Calculated properties

Sm2RuIr3 (P6_3/mmc) | r2SCAN meta-GGA (remark: 4f moments left out) | magnetic moment 0.0 μ_B/atom
ZrTiAs (Pnma), (001) surface | r2SCAN+rVV10 | specific surface energy 2.1 J/m²
NiGa2Se4 (P-3m1) | r2SCAN+rVV10 | exfoliation energy per unit area 16.4 meV Å⁻² | E_exf (no vdW term) 2.86 meV Å⁻²
Hg8Zn3FeSe12 (P1) | HSE06 hybrid DFT | theoretical energy band gap 0.7 eV
Fe7InN2 (Fm-3m), interstitial C | r2SCAN meta-GGA | binding energy (BE) of one additional C atom -2.09 eV | change in cell volume induced by one extra carbon atom 2.4 Å³ | net cell magnetic moment change ΔM for one added C atom -2.74 μ_B
CuCd2GaSe4 (Pmn2_1) | r2SCAN meta-GGA | atomic volume 25 Å³ per atom
CoGaSn (F-43m), N in an interstitial position | r2SCAN meta-GGA | binding energy (BE) of one additional N atom -1.33 eV | change in cell volume induced by one extra nitrogen atom 15.4 Å³ | net cell magnetic moment change ΔM for one added N atom 1.05 μ_B
PbZrO3 (Pbam) | G0W0 from r2SCAN | theoretical G0W0 band gap 4.21 eV
Zr3Ga2 (P4/mbm), (201) surface plane | r2SCAN meta-GGA | work function 4.2 eV
Cs5Au6 (Cmmm) | r2SCAN meta-GGA | magnetic moment 0.0 μ_B/atom
3R-NbS2 (R3m) | r2SCAN+rVV10 | formation energy per atom -1.2 eV/atom; vs measured: NbS2 (phase not stated): formation enthalpy -356 kJ/mol (298.15 K)
ordered Mg1.5Zn0.5Au (Cmmm) | r2SCAN meta-GGA | atomic volume 17 Å³ per atom